First-principles data

crystal & system & theory & remark & result \\
\hline
H₂(ads) → 2 H(ads) on Si-terminated TaSi₂(101̄2), Cl precoverage 5.2 nm⁻² & 1.53 nm² cell & rev-vdW-DF2 & not checked against measurements & reaction energy (each species adsorbed separately) -0.41 eV \\
bare Ta(110) & reaction AlCl3 → AlCl2* + Cl* (dissociative adsorption), 1.23 nm² cell & rev-vdW-DF2//r²SCAN+rVV10 & not checked against measurements; other bonds change too & reaction energy (from the separated reactants to the product) -3.89 eV \\
the reaction Ta(CH3)2* → Ta(CH2)(CH3)* + H* on N-terminated ε-TaN(10-11) & - & r²SCAN+rVV10//rev-vdW-DF2 & this method puts whole depositions too far uphill & reaction energy (each species adsorbed separately) -0.71 eV \\
dissociation of SiHN(C(CH₃)(NCH₃))(CH₃)* into Me-amd* and SiH* on Co/Si-terminated CoSi₂(110) & Me-amd: N,N'-dimethylacetamidinate & RPBE//rev-vdW-DF2 & not checked against measurements & reaction energy (each species adsorbed separately) -0.92 eV \\
HCOOH(ads) → HCOO(ads) + H(ads) on Me-amd-precovered (2.5 nm⁻²) Rh(111) & 1.57 nm² cell, Me-amd: N,N'-dimethylacetamidinate & RPBE//rev-vdW-DF2 & not checked against measurements & reaction energy (each species adsorbed separately) -0.05 eV \\
amorphous Si4O5N2 & reaction Si-N + H2 → Si-H + H-N of one molecule with one Si-N bond, at one 1.84 Å bond picked for a low transition state and for a low product, with the attacked Si bonded to 3 O and 1 N, and the leaving N to 3 Si at angles of 110° and 142° to the bond & rev-vdW-DF2 on r²SCAN+rVV10 geometries & the same calculation in r2SCAN+rVV10 missed its lab check on reaction energies; a learned potential made the glass & reaction energy (from the free gas and the empty glass, negative if favourable) -1.06 eV \\
cyclo[C(CHCH₂)CHCHCHCH]* → cyclo[C(CHCH)CHCHCHCH]* + H* on the Ni/Si-terminated NiSi(010) surface (axes b < a < c) & - & r²SCAN+rVV10//rev-vdW-DF2 & not checked against measurements & reaction energy (each species adsorbed separately) 0.39 eV \\
clean 2×1 surface of pseudomorphic Si₀.₇₅Ge₀.₂₅(001) with the Si in-plane lattice parameter (in-plane strain −1.0%) & reaction Bi (adatom) + Si (top layer) → Bi (top layer) + Si (adatom) (an adatom's exchange into the top layer), 2.36 nm² cell & rev-vdW-DF2//r²SCAN+rVV10 & not checked against measurements; one random arrangement of the alloy & reaction energy -0.16 eV; reaction energy (to the product, at the best site found) -0.26 eV \\
amorphous Si3N4 with 4.3 NH2 and 4.3 NH per nm² & reaction N-H* + SiH3(NiPr2) → N-SiH3* + HNiPr2 (first ligand exchange), 1.16 nm² cell & RPBE//r²SCAN+rVV10 & not checked against measurements; its edge-sharing tetrahedra may be unusually reactive; one patch of a glass that a learned potential made & reaction energy (from the separated reactants to the separated products) -0.41 eV; reaction energy (from the separated reactants to the adsorbed products, before desorption) 0.08 eV; desorption energy of the gaseous product -0.50 eV \\
*AlI₃ → *AlI₂ + *I on Ni₂Al₃(101̄1) (Al-terminated) & - & optB88-vdW//rev-vdW-DF2 & this method puts whole depositions too far uphill & reaction energy (each species adsorbed separately) -0.08 eV \\
otherwise clean Si0.5Ge0.5(001)-2×1, strained to the lattice of Si (−2.0%) & reaction BCl2* → BCl* + Cl* (decomposition of an adsorbed fragment; the group's Cl moves to a surface Si atom that is two bonds from its site, and its B atom bonds to a surface Ge atom that is two bonds from its site) at the two atoms of one dimer (Si-BCl2 and Si-Cl), 2.36 nm² cell & r²SCAN+rVV10 & not checked against measurements; a state with two lone dangling bonds may have a lower, spin-polarized form; one random arrangement of the alloy & reaction energy 0.15 eV \\
bare InP(110) & etch step *In + *PH2 + HF(g) → *In-F + PH3(g) (HF turning PH2 into PH3; once the site has reacted with 2 HF), 1.47 nm² cell & RPBE//r²SCAN+rVV10 & not checked against measurements; other bonds change too & reaction energy (from the separated reactants to the separated products, at the best site found) 0.04 eV \\